Simulation summary

formula	case	functional	remark	minimum E_seg with respect to an equivalent bulk CuAl2 site (negative if bound) [eV]
Zn substituting for Al at the Σ5 (310)[001] symmetric tilt grain boundary in θ-CuAl2	1.1 solute atoms per nm²	DFT (PBEsol)	not checked against measurements; may include another fault beside the boundary	-0.24